Computed values

Compound & System & Method & Remark & Permeation barrier (highest point on the lowest-barrier path through the glass, relative to the free gas) [eV] & Migration barrier from the lowest-energy site to the highest saddle point on the most favorable path through the glass [eV] \\
\hline
GeSe with an amorphous structure & one Ar atom, at one cell's bottleneck, in a ring of 10 Ge and 6 Se atoms, centred 2.32 Å from the nearest atom of the undisturbed glass, closest contact Ar to Se 2.97 Å & r2SCAN on r2SCAN+rVV10 geometries & not checked against measurements; a learned potential made the glass; the top is approximate, as no saddle converged & 1.25 & 1.27 \\
GeS₂ with an amorphous structure & one H2O molecule, at one cell's bottleneck, in a ring of 9 Ge and 9 S atoms, centred 2.72 Å from the nearest atom of the undisturbed glass, closest contact H to S 2.31 Å & rev-vdW-DF2 on r2SCAN+rVV10 geometries & not checked against measurements; a learned potential made the glass; a lower path may be missing & -0.13 & 0.34 \\
Si₄O₅N₂ with an amorphous structure & one NH3 molecule, at one cell's bottleneck, in a ring of 7 Si, 3 N and 4 O atoms, centred 1.95 Å from the nearest atom of the undisturbed glass, closest contact H to O 2.32 Å & r2SCAN on r2SCAN+rVV10 geometries & not checked against measurements; a learned potential made the glass & 0.87 & 2.61 \\